Computed values

HSE06 predicts that HfNi4Cu (F-43m) has a theoretical band gap of 0.00 eV.
HSE06 predicts that In2AlAs2Sb (Cm) has a theoretical band gap of 0.78 eV.
LDA predicts that In2Ga2PSb3 (Cm) (at 3 GPa) has a theoretical band gap of 0.24 eV.
TASK predicts that HfGeO4 (I41/a) (+1.2% uniaxial strain along [100]) has a theoretical band gap of 5.69 eV.
r2SCAN gives Sr$_{2}$P$_{2}$O$_{7}$ (distrontium diphosphate) (C2/m) (+1.12% shear strain between [001] and [010]) a theoretical band gap of 5.56 eV.
PBEsol+DMFT predicts that VInAsF$_{6}$ (P3) (on the lattice of VInSbF6) has a theoretical band gap of 3.19 eV.
PBEsol gives ordered ZnS$_{0.125}$Se$_{0.875}$ (P3m1) a theoretical band gap of 1.30 eV.
HSE06 predicts that CsLiOsO$_{4}$ (I$\bar{4}$) has a theoretical band gap of 2.29 eV.
TPSS predicts that KLiTe (P4/nmm) has a theoretical band gap of 2.68 eV.
HSE06 predicts that LaTi$_{2}$Ni (P4/mmm) (on the lattice of LaSc2Ni) has a theoretical band gap of 0.00 eV.
DSH gives SrPbSO$_{6}$ (P312) (on the lattice of SrGeSO6) a theoretical band gap of 6.28 eV.
r2SCAN+rVV10 predicts that VTe$_{2}$ (vanadium(IV) telluride) (P$\bar{6}$m2) (on the lattice of MoTe2) has a theoretical band gap of 0.30 eV.
HSE06 gives NiPtSn$_{2}$ (P$\bar{3}$m1) a theoretical band gap of 0.00 eV.
HSE06 predicts that Ir$_{2}$RhCu (I$\bar{4}$m2) (on the lattice of Ir2RhPt) has a theoretical band gap of 0.00 eV.
PBEsol gives Rb$_{2}$AgBiCl$_{6}$ (rubidium silver bismuth chloride) (Fm$\bar{3}$m) (on the lattice of Cs2AgBiCl6) a theoretical band gap of 1.60 eV.
HSE06 gives Li2ZnSiS2Se2 (C2) a theoretical band gap of 3.30 eV.